Computed values

When the recoil ejection of AlF2 from the surface of fluorinated α-Al2O3(0001), with 15.3 bridging F per nm², then modified (O replaced by 2 F: 1.5 per nm²) (single trajectory, recoil energy 11.42 eV, whole AlF2 group kicked along the outward surface normal, 3 Al–F bonds to the surface, group's Al atom 1.10 Å below the topmost atom, 1.37 nm² cell, 0 K) is calculated with r2SCAN molecular dynamics, the greatest atomic displacement in the substrate at the instant the recoiling AlF2 escapes is 1.16 angstrom.

When the N_O–N_O complex in baddeleyite (ZrO2) (most favourable atomic arrangement for each defect charge) is calculated with DD-r2SCAN (remark: not checked against measurements), the charge-state transition level (4+/3+) referenced to the VBM is 1.79 eV, the pressure coefficient of the (+4/+3) transition level relative to the valence band maximum is -19 meV/GPa and the pressure derivative of the (+4/+3) level depth below the conduction-band minimum is 21 meV/GPa.

We ran DFT (r2SCAN) on the point defect Au_Si in zinc blende Ge0.5Si0.5 [F-43m, no. 216] (modeled as ordered, charge state q = +1) (remark: rough, as its electronic state depends on the k-points; sensitive to a small gap between the defect's levels) and found that its Au–Ge stretching force constant for the nearest Ge atom is 8.5 eV/Å² and its k_stretch(Au–Ge) for the 2nd–4th closest Ge atoms to Au is 4.6 eV/Å².

When the B_C–Va_Si complex in 4H-SiC (hexagonal-site C plus hexagonal-site Si, spin moment 0 μB at q = +1, 1 μB at q = 0) is calculated with DD-r2SCAN (remark: one charge is never the lowest (negative U); the same atoms are lower as another defect; the spin is unsure; it has rearranged away from the named sites; the carrier changes its orbital on the way; from an extrapolated curve; such barriers missed their lab check, and real ones can be far lower), the Eb,n (classical, CC diagram, q = +1 before capture) is 0.16 eV.